wurtzite GaN in P6_3mc, beryllium-vacancy pair (Be_Ga–Va_N), charge +1, spin 1/2, about C3v symmetry, nucleus: Ga with 4 N at 1.94 to 1.95 Å, 3.22 Å from the atom with the most spin by DD-PBE0 on HSE06 geometries (remark: this charge is never the stable one; rough, as it's sensitive to the k-mesh; the isotropic part lacks core polarization) → ⁶⁹Ga isotropic hyperfine coupling 25.0 MHz, b(⁶⁹Ga) (axial hf term, A∥ = a + 2b) 0.89 MHz